Calculations on a full inhibitor layer of hexafluoroacetylacetone (enol) (bound by Hhfac + OH* → C5HO2F6* + H2O) on amorphous Al2O3 with 7.2 OH/nm² (1.11 nm² periodic slab, molecular surface concentration 2.7 nm⁻²) with rev-vdW-DF2//r2SCAN+rVV10 (remark: r2SCAN+rVV10 missed its lab check on layers' densities and losses; one patch of a glass that a learned potential made; the slab has a lower form) yield a mean reaction energy per molecule of -0.43 eV and a reaction energy of putting back the most weakly held molecule of 0.33 eV.

Calculations on the initial uptake of bis(ethylcyclopentadienyl)ruthenium after the inhibitor butylphosphonic acid (100 Pa; a layer with a one-molecule gap in each cell wherever it stays, which leaves SiOCH with none) on amorphous WO3 with 4.1 OH per nm² (a model of tungsten's native oxide) versus methylated amorphous SiO2 (a model of SiOCH), with 2.8 Si-CH3 and 1.4 OH per nm² (precursor at 10 Pa) with transition-state theory on optB88-vdW//r2SCAN+rVV10 (no better than guessing on published processes) (remark: r2SCAN+rVV10 missed its lab check on sticking probabilities; first steps on ideal surfaces, not a film's selectivity; one patch of a glass that a learned potential made; the limits are for a further step that takes 1 s or no time; the slab may have a lower form; this approach missed its lab check on selectivity; uptake on SiOCH may be too high; uptake on oxidised W is rough) yield a lower limit of log10 of the uptake rate on oxidised W over that on SiOCH (150 °C) of 14.4, a lower limit of log10 of the uptake rate on oxidised W over that on SiOCH (250 °C) of 12.7, a upper limit of log10 of the uptake rate on oxidised W over that on SiOCH (150 °C) of 18.1 and a upper limit of log10 of the uptake rate on oxidised W over that on SiOCH (250 °C) of 14.7.

Calculations on a metal-ferroelectric-metal stack of (001)-oriented P4mm BaTiO3 and Ag(001) electrodes at zero bias (17 cation planes thick, ending in TiO2, fcc Ag strained to fit the film, abrupt single-domain model) with LDA on r2SCAN+rVV10 geometries (remark: the same calculation in r2SCAN+rVV10 missed its lab check; sensitive to the k-mesh; sensitive to spin; carriers spilled into the film in r2SCAN+rVV10, so barriers and fields reflect a pinned band edge, not the interface; includes any change in the interface's bonding) yield a change in the electron barrier on polarization switching (pointing away from the electrode minus toward it) of 0.06 eV.

With r2SCAN-D4//ωB97X-D3(BJ), we obtain for gaseous NiMe2 (name: dimethylnickel) (remark: not checked against measurements; the double hybrid and the other functionals disagree; a ground state's spin is unsure) a vertical electron affinity of 1.16 eV.

With PBEsol on HSE06 geometries, we obtain for a Zn–Fe defect pair (Zn_Si–Fe_i) in diamond cubic Si [Fd-3m] (charge 0, spin 2, about Cs symmetry, nucleus: Si with 4 Si at 2.34 to 2.36 Å, 4.81 Å from the atom with the most spin, mean of 2 alike) (remark: the isotropic part lacks core polarization) an isotropic ²⁹Si hyperfine coupling a of -6.01 MHz and an axial ²⁹Si hyperfine coupling b (A∥ = a + 2b) of -1.54 MHz.

With HSE06, we obtain for an O–vacancy defect pair (O_Se–V_W) in 2H-WSe2 [P6_3/mmc] (2H polytype, at the measured lattice, charge 0, Cs symmetry, local vibrational mode: the highest of 4) (remark: the ground state's spin is unsure) a harmonic wavenumber of 616 cm-1.

With scalar-relativistic r2SCAN, we obtain for an isolated pair of neutral S and La atoms (lowest electronic state found) a highest occupied orbital energy (1.2 Å apart) of -2.82 eV, a highest occupied orbital energy (1.3 Å apart) of -2.37 eV, a highest occupied orbital energy (1.4 Å apart) of -2.46 eV, a highest occupied orbital energy (1.5 Å apart) of -2.65 eV, a highest occupied orbital energy (1.6 Å apart) of -2.83 eV and a highest occupied orbital energy (1.8 Å apart) of -3.04 eV.

With LC-ωPBE-D3(BJ)/SMD//B3LYP-D4, we obtain for the aqueous cleavage of the Si-O bond of SiF2-O in the ring SiF2O(SiH2O)4 (a cluster model of SiO2) by acid hydrolysis with H3O⁺ (1 M etchant, 3 more waters treated explicitly, associative channel) (remark: this method missed its lab check; probably too high, as the hydronium must stay beside the bond) a Gibbs energy of the third intermediate relative to the separated reactants (adduct, 25 °C) of 71.0 kJ/mol, a Gibbs energy of the fourth transition state relative to the separated reactants (Si-O breaks, 25 °C) of 78.8 kJ/mol and a Gibbs energy of the product complex relative to the separated reactants (25 °C) of 53.3 kJ/mol.

With r2SCAN+rVV10, we obtain for a shorted MIM capacitor with a wurtzite Al0.67Sc0.33N(0001) dielectric and Pt(111) electrodes (8 cation planes thick, ordered alloy with zigzag chains of the rarer cation, fcc Pt strained to fit the film, abrupt single-domain model, with 1/3 N removed and 1/3 O added for each outermost cation at its top interface, polarized toward the top interface, at the interface that the polarization points away from) (remark: not checked against measurements) an areal density of contacts from the film's N to the electrode's Pt of 10.9 per nm², a shortest length of contacts from the film's N to the electrode's Pt of 2.09 Å, a mean length of contacts from the film's N to the electrode's Pt of 2.13 Å, an areal density of contacts from the film's Sc to the electrode's Pt of 14.5 per nm², a shortest length of contacts from the film's Sc to the electrode's Pt of 2.65 Å and a mean length of contacts from the film's Sc to the electrode's Pt of 3.31 Å.

With ωB97X-D3(BJ), we obtain for gaseous MnOF⁺ (quartet, cation of: fluorooxomanganese) a harmonic wavenumber (mode 1 of 3 in ascending order) of 184 cm-1, a harmonic wavenumber (mode 2 of 3 in ascending order) of 602 cm-1 and a harmonic wavenumber (mode 3 of 3 in ascending order) of 814 cm-1.

Calculations on an interstitial O2 molecule in amorphous Ga-Zn oxide (Ga:Zn = 1:5) (at a site beside a void where it rests at charge 0 as a triplet O2 molecule, with O bonded to no metal, and O bonded to Zn at 2.38 Å, Fermi level at the conduction band minimum, against O2 gas) with HSE06 (remark: a learned potential made the glass; not checked against measurements, and a related check on crystals missed; without dispersion; one site in one model) yield a formation energy (charge 0) of 0.58 eV and a formation energy (charge -1) of -0.66 eV.

With ωB97X-D3(BJ), we obtain for the transition structure for formation of GeCl3I and SiH2ClI via gas-phase ligand exchange of GeCl4 with SiH2I2 (on the singlet potential energy surface) a Si-Cl distance (forming bond) of 2.39 Å and a Si-Cl Mayer bond order (forming bond) of 0.62.